AgCuCa₁₀ (I4/mmm), (110) biaxial strain, ε = +2.4% by r2SCAN (remark: without LO-TO splitting) -> highest Γ-point phonon frequency 180 1/cm
Ga₃InP₃Sb (Pm) by r2SCAN (remark: without LO-TO splitting) -> highest Γ-point phonon frequency 346 1/cm
YC₈ (P6/mmm) by PBEsol (remark: without LO-TO splitting) -> highest Γ-point phonon frequency 1500 1/cm
Mn₂SrBa₂O₈ (R-3m), (0001) biaxial strain, ε = -1.5% by MACE-MPA-0 (machine-learned potential) (remark: without LO-TO splitting) -> highest Γ-point phonon frequency 840 1/cm